Calculated properties

Q: What does HSE06 give for Zn4As2S (P3m1)?
A: The calculated band-gap energy is 0.00 eV.

Q: What does r2SCAN+D3(BJ) give for Li2PbNSb (P4/mmm)?
A: The calculated band-gap energy is 0.00 eV.